Simulation summary

compound  case  theory  remark  result
amorphous In-Ga-Zn oxide (In:Ga:Zn = 1:1:2)  Zn atom (bonded to 4 O; 2.29 Å from the defect) at interstitial H (charge +1; as a hydroxyl; nearest metals Zn at 2.3 Å, Ga at 2.4 Å, Ga at 2.7 Å, Zn at 2.9 Å and Zn at 3.1 Å)  DFT-r2SCAN  such values missed their lab check; a learned potential made the glass; includes a lasting rearrangement of the glass  quadrupole coupling C_Q of ⁶⁷Zn -17.5 MHz; field-gradient asymmetry η 0.89
a-In–Ga–Zn–O with cation ratio In:Ga:Zn = 2:1:3  Zn atom (bonded to 4 O; to 3 O without the defect; 2.99 Å from the defect) at an O vacancy holding one H (charge +1; as H on metal; the missing O was bonded to 2 In, 1 Ga and 1 Zn; nearest metals In at 2.1 Å, In at 2.3 Å, Ga at 2.3 Å, Zn at 3.0 Å and Zn at 3.4 Å)  LAK on r²SCAN geometries  such values missed their lab check; a learned potential made the glass  quadrupole coupling C_Q of ⁶⁷Zn -28.9 MHz
a-InGaZnO4 at a low density of 5.24 g/cm³  Zn atom (bonded to 4 O at 1.92 to 2.06 Å), defect-free, quenched sample 4  DFT-r2SCAN  such values missed their lab check; a learned potential made the glass  quadrupole coupling C_Q of ⁶⁷Zn 26.2 MHz; field-gradient asymmetry η 0.34
amorphous indium-zinc oxide (1:3 In:Zn)  Zn atom (bonded to 4 O at 1.93 to 2.06 Å), defect-free, quenched sample 2  HSE06 on r²SCAN geometries  such values missed their lab check; a learned potential made the glass  quadrupole coupling C_Q of ⁶⁷Zn 12.9 MHz
a-In–Ga–Zn–O with cation ratio In:Ga:Zn = 5:1:6  Zn atom (bonded to 4 O at 1.93 to 2.13 Å), defect-free, quenched sample 4  r²SCAN with semicore states  such values missed their lab check; a learned potential made the glass  quadrupole coupling C_Q of ⁶⁷Zn 28.7 MHz
a-In–Ga–Zn–O with cation ratio In:Ga:Zn = 1:2:1  Zn atom (bonded to 4 O; 3.78 Å from the defect) at an O vacancy (charge 0; the missing O was bonded to 1 In, 2 Ga and 1 Zn; nearest metals Ga at 1.6 Å, In at 1.7 Å, Ga at 2.1 Å, Zn at 2.5 Å and Zn at 3.6 Å)  LAK on r²SCAN geometries  such values missed their lab check; a learned potential made the glass  quadrupole coupling C_Q of ⁶⁷Zn -22.9 MHz
a-In–Ga–Zn–O with cation ratio In:Ga:Zn = 3:1:2  Zn atom (bonded to 4 O; 2.88 Å from the defect) at an O vacancy holding two H (charge +2; as one H on metal and a hydroxyl; the missing O was bonded to 2 In, 1 Ga and 1 Zn; nearest metals In at 2.0 Å, In at 2.2 Å, Ga at 2.2 Å, Zn at 2.9 Å and Ga at 3.4 Å)  LAK on r²SCAN geometries  such values missed their lab check; a learned potential made the glass  quadrupole coupling C_Q of ⁶⁷Zn -30.0 MHz
a-In–Ga–Zn–O with cation ratio In:Ga:Zn = 1:3:2  Zn atom (bonded to 4 O at 1.92 to 2.06 Å) (the higher in coupling of 2 such), defect-free, quenched sample 3  r²SCAN with semicore states  such values missed their lab check; a learned potential made the glass  quadrupole coupling C_Q of ⁶⁷Zn 33.7 MHz
a-In–Ga–Zn–O with cation ratio In:Ga:Zn = 3:2:1  Zn atom (bonded to 4 O at 1.94 to 2.03 Å), defect-free, quenched sample 1  LAK on r²SCAN geometries  such values missed their lab check; a learned potential made the glass  quadrupole coupling C_Q of ⁶⁷Zn 17.9 MHz
a-In–Ga–Zn–O with cation ratio In:Ga:Zn = 2:1:2  Zn atom (bonded to 5 O; 3.02 Å from the defect) at interstitial H (charge -1; as a hydroxyl; nearest metals Zn at 2.4 Å, Ga at 2.5 Å, Ga at 2.6 Å, In at 2.8 Å and Ga at 2.8 Å)  DFT-r2SCAN  such values missed their lab check; a learned potential made the glass; the structure isn't a minimum in HSE06; it may ionize in a larger cell; metals trap two of the electrons, and in HSE06 such forms are almost never as stable as charge +1; includes a lasting rearrangement of the glass  quadrupole coupling C_Q of ⁶⁷Zn -17.6 MHz; field-gradient asymmetry η 0.30
a-In–Ga–Zn–O with cation ratio In:Ga:Zn = 2:1:1  Zn atom (neighbours O at 1.87, 1.91, 1.99 and 2.15 Å; nearest metal Ga at 3.10 Å; 1.85 Å from the defect) at an O vacancy (charge +2; the missing O was bonded to 1 In, 1 Ga and 2 Zn; nearest metals Zn at 1.9 Å, Ga at 2.0 Å, In at 2.0 Å, Zn at 2.7 Å and Zn at 3.7 Å)  DFT-r2SCAN  such values missed their lab check; a learned potential made the glass; includes a lasting rearrangement of the glass; the sign means little, as η is near 1  quadrupole coupling C_Q of ⁶⁷Zn -23.9 MHz; field-gradient asymmetry η 0.89
amorphous gallium-zinc oxide (1:2 Ga:Zn)  Zn atom (bonded to 4 O; 3.76 Å from the defect) at an O vacancy holding one H (charge +1; as H on metal; the missing O was bonded to 2 Ga and 1 Zn; nearest metals Ga at 1.8 Å, Zn at 1.9 Å, Zn at 2.5 Å, Ga at 3.2 Å and Zn at 3.6 Å)  HSE06 on r²SCAN geometries  such values missed their lab check; a learned potential made the glass; includes a lasting rearrangement of the glass  quadrupole coupling C_Q of ⁶⁷Zn 34.4 MHz
amorphous indium-zinc oxide (1:1 In:Zn)  Zn atom (bonded to 4 O; to 5 O without the defect; 2.64 Å from the defect) at an O vacancy holding one H (charge +1; as H on metal; the missing O was bonded to 1 In and 3 Zn; nearest metals Zn at 1.9 Å, In at 1.9 Å, Zn at 2.1 Å, Zn at 2.6 Å and Zn at 3.3 Å)  LAK on r²SCAN geometries  such values missed their lab check; a learned potential made the glass  quadrupole coupling C_Q of ⁶⁷Zn 21.6 MHz
a-In–Ga–Zn–O with cation ratio In:Ga:Zn = 1:1:4  Zn atom (bonded to 4 O at 1.92 to 2.08 Å), defect-free, quenched sample 2  DFT-r2SCAN  such values missed their lab check; a learned potential made the glass  quadrupole coupling C_Q of ⁶⁷Zn 29.6 MHz; field-gradient asymmetry η 0.80
amorphous gallium-zinc oxide (1:1 Ga:Zn)  Zn atom (bonded to 5 O; 2.98 Å from the defect) at an O vacancy holding two H (charge 0; as two H on metals; the missing O was bonded to 2 Ga and 2 Zn; nearest metals Ga at 1.9 Å, Zn at 2.3 Å, Zn at 2.7 Å, Zn at 3.0 Å and Ga at 3.0 Å)  DFT-r2SCAN  such values missed their lab check; a learned potential made the glass  quadrupole coupling C_Q of ⁶⁷Zn -15.5 MHz; field-gradient asymmetry η 0.84
a-In–Ga–Zn–O with cation ratio In:Ga:Zn = 4:2:3  Zn atom (bonded to 4 O at 1.89 to 2.03 Å), defect-free, quenched sample 3  HSE06 on r²SCAN geometries  such values missed their lab check; a learned potential made the glass  quadrupole coupling C_Q of ⁶⁷Zn 16.0 MHz
amorphous In-Ga-Zn oxide (In:Ga:Zn = 2:2:1)  Zn atom (bonded to 5 O; 2.47 Å from the defect) at interstitial H (charge -1; as a hydroxyl; nearest metals Zn at 2.5 Å, Ga at 2.5 Å, In at 2.8 Å, Zn at 2.8 Å and In at 3.0 Å)  DFT-r2SCAN  such values missed their lab check; a learned potential made the glass; metals trap two of the electrons, and in HSE06 such forms are almost never as stable as charge +1  quadrupole coupling C_Q of ⁶⁷Zn 11.0 MHz; field-gradient asymmetry η 0.20
amorphous gallium-zinc oxide (2:1 Ga:Zn)  Zn atom (bonded to 4 O; 3.88 Å from the defect) at interstitial H (charge +1; as a hydroxyl; nearest metals Ga at 2.4 Å, Ga at 2.5 Å, Zn at 2.8 Å, Zn at 2.9 Å and Zn at 3.3 Å)  HSE06 on r²SCAN geometries  such values missed their lab check; a learned potential made the glass; includes a lasting rearrangement of the glass; the sign means little, as η is near 1  quadrupole coupling C_Q of ⁶⁷Zn -29.5 MHz
a-In–Ga–Zn–O with cation ratio In:Ga:Zn = 3:1:1  Zn atom (bonded to 4 O; 2.54 Å from the defect) at interstitial H (charge -1; as a hydroxyl; nearest metals Zn at 2.5 Å, Ga at 2.5 Å, Zn at 2.5 Å, In at 2.6 Å and In at 2.8 Å)  DFT-r2SCAN  such values missed their lab check; a learned potential made the glass; it may ionize in a larger cell; metals trap two of the electrons, and in HSE06 such forms are almost never as stable as charge +1; includes a lasting rearrangement of the glass  quadrupole coupling C_Q of ⁶⁷Zn -22.8 MHz; field-gradient asymmetry η 0.18
amorphous indium-zinc oxide (1:2 In:Zn)  Zn atom (bonded to 4 O; 2.57 Å from the defect) at an O vacancy holding two H (charge +2; as one H on metal and a hydroxyl; the missing O was bonded to 2 In and 2 Zn; nearest metals Zn at 2.0 Å, In at 2.1 Å, In at 2.6 Å, Zn at 3.0 Å and Zn at 3.0 Å)  DFT-r2SCAN  such values missed their lab check; a learned potential made the glass  quadrupole coupling C_Q of ⁶⁷Zn 13.9 MHz; field-gradient asymmetry η 0.72
amorphous indium-zinc oxide (1:5 In:Zn)  Zn atom (bonded to 4 O at 1.93 to 2.10 Å), defect-free, quenched sample 1  r²SCAN with semicore states  such values missed their lab check; a learned potential made the glass; the sign means little, as η is near 1  quadrupole coupling C_Q of ⁶⁷Zn -20.9 MHz